ωB97X-D3(BJ) run on gas-phase protolysis Pt(CH3)2(cod) + CH3SH → Pt(CH3S)(CH3)(cod) + CH4, cod: 1,5-cyclooctadiene finished: entropy of activation at 298 K with respect to the free reactants (singlet channel, 1 bar standard state) = -176.3 J/(mol K), zero-point vibrational energy contribution to the enthalpy of activation from separated reactants along the singlet path = -0.9 kJ/mol